| compound | case | method | remark | max. H depth relative to the highest host atom (positive below, negative above) [angstrom] | minimum projectile–Ru distance along the trajectory [angstrom] | largest recoil energy imparted to any one ruthenium atom of the target [eV] |
|---|---|---|---|---|---|---|
| bare Ru(0001) | one impact of a neutral 5 eV H atom, incident along the normal, on a line that passes 0.77 Å from Ru at the top and 1.30 Å from Ru 2.0 Å below the top, slab at 0 K | r2SCAN molecular dynamics | one trajectory, not a mean; leaves out the loss to the electrons, which may be larger | -0.60 | 1.11 | 0.10 |